First-principles data

Crystal, Space group, Case, Method, Remark, Result
WVC2, No. 25, (100) in-plane biaxial strain of -2.25%, r2SCAN meta-GGA, -, density of electronic states g(E) within roughly 0.2 eV on either side of the Fermi level 0.674 states/eV per atom; mean Fermi speed 3.269 10⁵ m/s; strain energy per atom 23.53 meV/atom; average in-plane stress (tensile positive) -17.52 GPa
InSbO4, No. 115, -, DFT (PBEsol), doubtful, density of electronic states g(E) within roughly 0.2 eV on either side of the Fermi level 0.027 states/eV per atom
YZrTe2, No. 166, under 6 GPa pressure, TPSS, -, density of electronic states g(E) within roughly 0.2 eV on either side of the Fermi level 0.627 states/eV per atom; mean Fermi speed 5.659 10⁵ m/s
PbPdO2, No. 74, -, DFT (PBE), doubtful, density of electronic states g(E) within roughly 0.2 eV on either side of the Fermi level 0.060 states/eV per atom